DFT results

| Crystal | Space group | Case | Theory | Remark | Result |
|---|---|---|---|---|---|
| Fe3Co3Pt2Ni2 | P4mm | (110) slab, film thickness 7.9 Å | GGA-PBEsol | - | density of states within about 0.2 eV of the Fermi energy 0.994 states/eV per atom; electron spin polarization in an energy window around EF -52.53 %; maximum atom-resolved spin moment 2.963 μ_B |
| LaSnO | P4/nmm | (100) slab, film thickness 10.1 Å | LDA | doubtful | density of states within about 0.2 eV of the Fermi energy 0.249 states/eV per atom |
| La2Rh3Zn | P6_3/mmc | (10-10) slab, film thickness 14.5 Å | HSE06 | - | density of states within about 0.2 eV of the Fermi energy 0.533 states/eV per atom |
| ZrTiCu | - | (110)-oriented film, thickness ≈ 9 Å, Li substituted for the outermost Cu | HSE06 | - | density of states within about 0.2 eV of the Fermi energy 0.476 states/eV per atom; electron spin polarization in an energy window around EF -16.81 %; maximum atom-resolved spin moment 1.362 μ_B |